First-principles data

Crystal	Space group	Method	Lowest optical phonon at the zone centre (negative if imaginary) [cm⁻¹]
CsIrSe2	P6_3/mmc	DFT (PBEsol)	33.52